crystal  case  functional  remark  C_Q (e²qQ/h) of ⁶⁷Zn [MHz]
amorphous-phase InGaZnO₄  Zn atom (bonded to 4 O; 3.91 Å from the defect) at an O vacancy holding one H (charge +1; as H on metal; the missing O was bonded to 1 In and 3 Ga; nearest metals Ga at 2.0 Å, Ga at 2.3 Å, Ga at 2.4 Å, In at 2.5 Å and Ga at 3.7 Å)  LAK on r²SCAN geometries  such values missed their lab check; a learned potential made the glass  47.2